SiOCH model surface of methylated a-SiO2 (2.8 Si-CH3/nm², 1.4 OH/nm²), reaction Ru(tmm)(CO)3 → Ru(tmm)(CO)2* + CO (Ru(tmm)(CO)3 = tricarbonyl(trimethylenemethane)ruthenium) at a full inhibitor layer of benzoic acid (bound by PhCOOH + OH* → C7H5O2* + H2O; 0.7 per nm²), 1.45 nm² periodic slab, gas held at 10 Pa by transition-state theory on r2SCAN+rVV10 (remark: not checked against measurements; one patch of a glass that a learned potential made; the slab may have a lower form; with estimated vibrations) -> Arrhenius activation energy E_a with the adsorbed state as initial state, T = 250 °C 1.68 eV, log10 of the prefactor of the reaction from the adsorbed state in s⁻¹ at 250 °C 13.1, base-10 logarithm of the unimolecular rate constant from the adsorbed state in s⁻¹ at 250 °C -3.1, log10 of the back-reaction rate constant in s⁻¹ at 250 °C 9.3, Arrhenius activation energy for product desorption into the gas phase at 250 °C 0.29 eV, log10 A (s⁻¹) for desorption of the gaseous product at 250 °C 14.0